Computed values

Within at 532 nm, r2SCAN carried to HSE06's gap by Miller's rule, Zn2B2O5 [Cm] (wavelength: 532) is found to have a maximum phase-matched d_eff at 532 nm of 0.87 pm/V, a squared phase-matched non-linear coefficient over refractive index cubed at 532 nm of 0.15 pm²/V², a Kurtz–Perry effective NLO coefficient dKP at a fundamental wavelength of 532 nm of 1.34 pm/V and a maximum SHG coefficient d for parallel pump and harmonic polarizations at 532 nm of 3.06 pm/V.